According to PBE+D3(BJ), Al1 B7 P8 in P-6m2, no. 187 has a lattice constant a of 6.590 Å, a lattice constant c of 6.836 Å, a density of 2.263 g/cm³, a mean distance to the nearest neighbour of 1.882 Å, a shortest distance from B to its first shell of neighbours of 1.816 Å and a longest distance from B to its first shell of neighbours of 1.904 Å.